Simulation summary

Q: What does r²SCAN on r²SCAN+rVV10 geometries give for a substrate-free HfO2 film with a thickness of 8 cation layers, cut parallel to the (101) plane of the polar Pca21 crystal (polar axis [001], adsorbates: F⁻ (positive face) and H⁺ (negative face), 1 each per 36 Å²) (remark: not checked against measurements; the bare film is only metastable)?
A: The HF adsorption energy per pair of charges placed on the faces, relative to the clean slab (negative if exothermic) is -3.946 eV.

Q: What does r²SCAN+rVV10 give for a nonpolar o-phase (Pbcn) Hf0.5Zr0.5O2 (010) film with 6 layers of metal ions and vacuum on both sides (indices in the a, b, c = 4.9, 5.7, 5.2 Å setting, Hf/Zr alternating plane by plane, after adsorption of 1 H2O per side per 26 Å² cell) (remark: this method missed its lab check; the bare film is only metastable; it may have no barrier to the lower form; only metastable)?
A: The ΔE_ads per H2O vs. the bare slab (exothermic if negative) is -1.464 eV.

Q: What does HSE06 on r²SCAN+rVV10 geometries give for a substrate-free ZrO2 film with a thickness of 3 cation layers, cut parallel to the (001) plane of the polar Pca21 crystal (c as the polar axis, 1×2 slab, 1 O²⁻ removed from the negative side and placed on the positive side in each 53 Å² cell) (remark: not checked against measurements; the bare film is only metastable; it may have no barrier to the lower form; only metastable)?
A: The E(film with charges on its faces) − E(bare film), per charge pair is -2.087 eV and the ionisation energy minus that of the adsorbate-free film (taken from the bulk valence band edge, mean of both sides) is 0.60 eV.